{"formula": "TaHfTe₄", "case": "free-standing 2D crystal", "xc": "PBEsol", "electronic DOS in a window of about ±0.4 eV centered on the Fermi energy [states/eV per atom]": 0.479}
{"formula": "ZnLiSb", "sg": "No. 59", "case": "at a (100) biaxial strain of +0.5%", "xc": "WC", "electronic DOS in a window of about ±0.4 eV centered on the Fermi energy [states/eV per atom]": 0.107}
{"formula": "GaIn₂S₄", "sg": "No. 156", "case": "neutral sulfur vacancy (next to 3 In), 28 atoms/cell", "xc": "r²SCAN+D3(BJ)", "electronic DOS in a window of about ±0.4 eV centered on the Fermi energy [states/eV per atom]": 0.258}
{"formula": "NbW2MoSe8", "sg": "Pmm2", "case": "S substituting for Se (next to 2 Mo and 1 W), 1 in 16", "xc": "PBE", "remark": "doubtful", "electronic DOS in a window of about ±0.4 eV centered on the Fermi energy [states/eV per atom]": 0.264}